Simulation summary

formula & symmetry & system & method & remark & result \\
\hline
theta-alumina & - & pair made of a fluorine atom occupying an oxygen lattice site and a magnesium atom occupying an aluminum lattice site, charge +1, spin 1/2, on the O site with 3 Al at a mean 1.83 Å and the Al site with 6 O at a mean 1.93 Å, about C1 symmetry, nucleus: Al with 4 O at 1.73 to 1.83 Å, 1.83 Å from the atom with the most spin & r²SCAN on HSE06 geometries & HSE06, which gave the structure, may spread the hole too far; the isotropic part lacks core polarization & isotropic ²⁷Al hyperfine coupling a -19.0 MHz; axial ²⁷Al hyperfine coupling b (A∥ = a + 2b) 0.79 MHz \\
β-ZrF4(100) slab with one ZrF4 unit added & - & reaction Zr(NH2)2* + F* + NH3(g) → Zr(NH2)3* + HF(g) at the added Zr atom (originally bonded to 6 F), 1.54 nm^2 surface supercell & rev-vdW-DF2//r²SCAN+rVV10 & not checked against measurements; a state may be metastable & reaction energy of the ligand's uptake 0.83 eV \\
protolysis of CpIn by CH3SH in the gas phase, giving In(CH3S) and cyclopentadiene & - & - & PW6B95-D3(BJ)//ωB97X-D3(BJ) & the same calculation in ωB97M-V missed its lab check on activation energies & activation enthalpy at 298 K (from separated reactants, singlet path) 60.2 kJ/mol \\
Si etch reaction in which HF(aq) and H3O⁺(aq) cleave the Si-Si bond of the model cluster SiH2F-SiH3 & - & associative mechanism, 3 additional explicit waters, preformed etchant complex at 1 mol/L & ωB97M-V/SMD//B3LYP-D4 & this method missed its lab check; in ωB97M-V/SMD it lies below a neighboring minimum, so is no barrier from that side & Gibbs energy of the first transition state relative to the separated reactants (Si-F forms and H transfer, 25 °C) 41.9 kJ/mol \\
surface obtained by adding 6.8 HBr units per nm² to clean Si(100) with p(2×2) dimer buckling & - & recoil ejection of SiBr3(SiH) from the surface, single trajectory, recoil energy 7.341 eV, whole SiBr3(SiH) group kicked along the outward surface normal, 2 Si–Si bonds to the surface, group's Si atom 3.10 Å below the topmost atom, 1.18 nm² cell, 0 K & r²SCAN molecular dynamics & - & kinetic energy of the SiBr3(SiH) along the normal (at 453.15 fs) 0.13 eV; kinetic energy of the SiBr3(SiH) along the normal (at 614.63 fs) 0.14 eV \\
glassy Na2Si2O5 & - & one He atom, guest in the most stable position of one cell, its centre 2.67 Å from the nearest atom of the empty glass, nearest guest–host pair He–Na at 2.67 Å & PBE0-D3(BJ) on r²SCAN+rVV10 geometries & not checked against measurements; a learned potential made the glass & solution energy (from the free gas, negative if bound) -0.02 eV \\
Au/Ag(111) (single adatom, 1.5% biaxial tensile strain) & - & - & RPBE & the same calculation in r2SCAN+rVV10 missed its lab check on metal adatoms & adsorption energy from the free atom (negative if bound) -2.180 eV \\
CH3NC(CH3)(O)NCH2* dissociation into CH3NC(CH3)O* and CH2N* on Co(0001) & - & - & harmonic transition-state theory on optB88-vdW//rev-vdW-DF2 & the same calculation in rev-vdW-DF2 missed its lab check on barriers & log10 of the forward rate constant in s⁻¹ (200 °C) 12.0; log10 of the forward rate constant in s⁻¹ (300 °C) 12.3; log10 of the forward rate constant in s⁻¹ (400 °C) 12.5; log10 of the backward rate constant in s⁻¹ (300 °C, per site at unit coverages) -1.7 \\
surface reaction Ti(CH3)Cl3* + SiCl3* → Ti(CH3)Cl2* + SiCl4* on the Si-terminated C49-TiSi2(021) surface (axes a < c < b) & - & - & harmonic transition-state theory on optB88-vdW//rev-vdW-DF2 & the same calculation in rev-vdW-DF2 missed its lab check on barriers; the surface itself rearranges; the path may rise further; only an estimate, as no saddle converged; further bonds break past the saddle & log10 of the backward rate constant in s⁻¹ (300 °C, per site at unit coverages) 11.7 \\
amorphous Ga-Zn oxide (Ga:Zn = 1:1) & - & O atom (bonded to 2 Ga and 1 Zn at 1.85 to 1.91 Å), defect-free, quenched sample 4 & r2SCAN & such values missed their lab check; a learned potential made the glass & quadrupole coupling C_Q of ¹⁷O 5.45 MHz; field-gradient asymmetry η 0.74 \\
aqueous cleavage of the Si-Si bond of SiH(OSiH3)2-SiH3 (a cluster model of silicon's native oxide) by water (helped by NH3) & - & 3 additional explicit water molecules, 1 M etchant, associative mechanism & r²SCAN-D4/SMD//B3LYP-D4 & this method missed its lab check & Gibbs energy barrier at 25 °C (largest rise from the reactants or any minimum reached first) 48.7 kJ/mol; log10 of the Eyring rate per bond in s⁻¹ (25 °C, 1 mol/L of etchant) 4.3 \\
wurtzite cadmium sulfide & P63mc, #186 & manganese interstitial defect, chemical potentials referenced to the elemental phases & rev-vdW-DF2 with HSE06 band edges & a lower state may be missing; not checked against measurements & formation energy with Fermi level in mid gap 0.81 eV; most stable charge with Fermi level in mid gap 2 e \\
tungsten & Im-3m, #229 & adsorbed atomic H on the (110) surface, surface: vicinal (5 4 -1) (no reconstruction), step-edge direction: [1-11], terrace width: 11.6 Å, coverage: 1 H per 8.2 Å of step, adsorption site: step, coordination: 2 step-edge W & PBEsol & not checked against measurements & energy relative to its best terrace site -0.18 eV \\
Cu2O(111) (clean surface) & - & C atom (in C2H6Ga; bonded to 3 H and Ga; one of 2 alike) of reacted GaMe3 (split into C2H6Ga (on O) and CH3O (with O from the slab, with no bond to the surface)), at a coverage of 0.81/nm² & r²SCAN ΔSCF on r²SCAN+rVV10 geometries & not checked against measurements; another termination may be more stable; the surface is metastable, as it has a lower form; includes a rearrangement of the slab; other products may be lower & core-level C 1s binding-energy shift (relative to C bonded to 3 H and Ga in gaseous GaMe3) -0.87 eV; initial-state part of the C 1s shift (relative to C bonded to 3 H and Ga in gaseous GaMe3) 0.55 eV; final-state (screening) part of the C 1s shift (relative to C bonded to 3 H and Ga in gaseous GaMe3) -1.42 eV \\
zincblende aluminum arsenide & F-43m, #216 & pair made of an oxygen atom occupying an arsenic lattice site and a silicon atom occupying an aluminum lattice site, lowest-energy structure taken separately for each charge & DD-r²SCAN & not checked against measurements & relaxation volume (charge 0) -26.4 Å³; slope of the formation energy with tensile biaxial strain in the (001) plane (charge 0) 135 meV/%; slope of the formation energy with tensile strain under uniaxial stress along [110] (charge 0, minimum over orientations) 1 meV/%; slope of the formation energy with tensile strain under uniaxial stress along [110] (charge 0, maximum over orientations) 132 meV/% \\
amorphous InGaZnO_x (In/Ga/Zn molar ratio 4/2/3) & - & Ga atom (with a share of the trapped electrons; neighbours O at 1.89, 1.93 and 1.94 Å; nearest metal Zn at 2.68 Å; 1.66 Å from the defect) at an O vacancy holding one H (charge -1; as H on metal; the missing O was bonded to 1 In, 1 Ga and 2 Zn; nearest metals Ga at 1.7 Å, Zn at 1.9 Å, Zn at 1.9 Å, In at 2.6 Å and Ga at 3.2 Å) & r2SCAN & a learned potential made the glass; metals trap two of the electrons, and in HSE06 such forms are almost never as stable as charge +1 & gain of s electrons in the atom's sphere (relative to the same atom without the defect) 0.08 \\
the reaction Si2Cl6* → SiCl2SiCl3* + Cl* on Si-terminated CoSi2(111) precovered with 8.1 Cl per nm² & - & 1.12 nm² cell & rev-vdW-DF2 & the saddle has no imaginary mode on a rigid slab; the surface itself rearranges; the layer rearranges into a higher form than its reference, and a lower one may exist; the saddle is mainly another motion than the bond's breaking & Si-Cl distance in the transition state (breaking bond) 3.18 Å; net Bader charge on the adsorbate in the transition state -0.65 e; zero-point correction to the forward barrier -0.02 eV \\
product adduct in the gas-phase ligand-exchange reaction of TiF4 with Ga(CH3)3 to give Ti(CH3)F3 and Ga(CH3)2F & - & spin multiplicity 1 & PBE0-D3(BJ)//ωB97X-D3(BJ) & not checked against measurements & enthalpy at 298 K relative to the separated reactants -42.9 kJ/mol \\
polar orthorhombic (Pca21) ZrO2 with Be on 3.12% of the cation sites and compensating vacancies on 1.56% of the O sites & - & clamped to the polar phase's (111) plane at 0% biaxial strain, in its own lowest orientation, one quasi-random Zr31BeO63 cell & r²SCAN+rVV10 & not checked against measurements & calculated band gap (counting any defect levels) 4.00 eV \\
gaseous FeCl(CO)4 & - & name: tetracarbonylchloroiron & G0W0@ωB97X-D3(BJ)//ωB97X-D3(BJ) & not checked against measurements & binding energy of occupied level 1 (counted from the highest, with levels of like energy grouped) 8.4 eV; binding energy of occupied level 2 (counted from the highest, with levels of like energy grouped) 8.9 eV; binding energy of occupied level 3 (counted from the highest, with levels of like energy grouped) 9.3 eV; binding energy of occupied level 4 (counted from the highest, with levels of like energy grouped) 9.3 eV; binding energy of occupied level 5 (counted from the highest, with levels of like energy grouped) 9.4 eV; binding energy of occupied level 6 (counted from the highest, with levels of like energy grouped) 9.7 eV \\
zincblende gallium antimonide & F-43m, #216 & tin atom occupying an antimony lattice site, charge state -1 & PBEsol & the host's gap nearly or wholly closes in this functional & stretching force constant between Sn and Ga (the 4 nearest Ga) 6.3 eV/Å² \\
gallium zinc oxide (amorphous, 2 Ga per 1 Zn) & - & Ga atom (with a share of the trapped electrons; neighbours O at 1.87, 1.92 and 1.98 Å; nearest metal Ga at 2.56 Å; 1.45 Å from the defect) at an O vacancy (charge 0; the missing O was bonded to 2 Ga and 1 Zn; nearest metals Ga at 1.4 Å, Ga at 1.6 Å, Zn at 2.4 Å, Ga at 3.1 Å and Ga at 3.3 Å) & r2SCAN & such values missed their lab check; a learned potential made the glass & quadrupole coupling C_Q of ⁷¹Ga -14.2 MHz; field-gradient asymmetry η 0.52 \\
the reaction Mo(N(CH3)2)4* → Mo(CH3NCH2)(N(CH3)2)3* + H* on Mo(321) precovered with 10.8 O per nm² & - & 1.67 nm² cell & harmonic transition-state theory on r²SCAN+rVV10//rev-vdW-DF2 & the same calculation in rev-vdW-DF2 missed its lab check on clean surfaces' barriers; the layer rearranges into a higher form than its reference, and a lower one may exist; may be too fast, as any rise to the separated fragments isn't counted & log10 of the forward rate constant in s⁻¹ (200 °C) 8.5; log10 of the forward rate constant in s⁻¹ (300 °C) 9.2; log10 of the forward rate constant in s⁻¹ (400 °C) 9.8; log10 of the reaction probability per collision from the gas (300 °C, if the layer doesn't block it) 0.0 \\
gallium zinc oxide (amorphous, 1 Ga per 2 Zn) & - & Zn atom (bonded to 4 O; 3.38 Å from the defect) (the lower in coupling of 2 such) at an O vacancy holding one H (charge +1; as H on metal; the missing O was bonded to 1 Ga and 2 Zn; nearest metals Ga at 1.8 Å, Zn at 1.9 Å, Zn at 2.4 Å, Zn at 3.3 Å and Zn at 3.4 Å) & HSE06 on r²SCAN geometries & such values missed their lab check; a learned potential made the glass & quadrupole coupling C_Q of ⁶⁷Zn -17.2 MHz \\